- SnTiSrBaO6 in Pmmm: r2SCAN average distance from Sr to its 12 nearest neighbors 2.835 Å